DFT results

Compound & Symmetry & Theory & Result \\
\hline
C5H7N3O2S & P21/c & r2SCAN+rVV10 shifted to the HSE06 gap & direct-transition absorption onset at α = 1 × 10⁴ cm⁻¹ 4.77 eV; calculated absorption threshold measured from the band-gap energy 0.12 eV; direct-transition absorption onset at α = 10 × 10⁴ cm⁻¹ 4.99 eV; direct absorption coefficient at 589 nm 0.00 per μm; theoretical maximum power conversion efficiency of a 0.5 μm thick solar cell from direct absorption 0.0 % \\
Ag4Ga7Zn & No. 164 & r²SCAN & mean Ag Bader volume 18.1 Å3; mean Zn Bader volume 15.2 Å3; mean Ga Bader volume 16.5 Å3 \\
Al2CaZn & No. 63 & r²SCAN & mean Ca Bader volume 14.3 Å3; mean Zn Bader volume 25.9 Å3; mean Al Bader volume 20.5 Å3 \\
BaGaIr & No. 194 & r²SCAN & minimum iridium–gallium bond distance d_min 2.47 Å; minimum barium–iridium bond distance d_min 3.48 Å \\